Simulation summary

* MgS₃Se₃Zn₅ (P3m1): SevenNet-0 (machine-learned potential) elastic modulus C44 21.58 GPa
* HfO₈TiZr₂ (C222), biaxially strained by +1% in the (001) plane: DFT-r2SCAN calculated E_gap 3.4 eV